amorphous In-Ga-Zn oxide (In:Ga:Zn = 1:3:6), H on metal at interstitial H (charge -1)
functional: LAK on r2SCAN geometries
remark: such values missed their lab check, which had only other elements; a learned potential made the glass; some sites include a lasting rearrangement of the glass; most sites probably have a lower form
size of the quadrupole coupling C_Q of ²H (mean over 32 sites): 0.061 MHz
size of the quadrupole coupling C_Q of ²H (lowest of 32 sites): 0.037 MHz
size of the quadrupole coupling C_Q of ²H (highest of 32 sites): 0.080 MHz
scatter (1σ) of the size of the quadrupole coupling C_Q of ²H (over 32 sites): 0.014 MHz
size of the quadrupole coupling C_Q of ²H (mean over the 6 sites where it's bonded to 1 Ga and 1 Zn): 0.062 MHz
size of the quadrupole coupling C_Q of ²H (mean over the 4 sites where it's bonded to 1 In and 1 Zn): 0.068 MHz